* monoclinic Sn3TeSe6 in P2_1/m, #11: r2SCAN+rVV10 4p orbital population per Se atom (occupied states) 4.4, centre of gravity of the occupied Se 4p states with respect to the Fermi energy -2.85 eV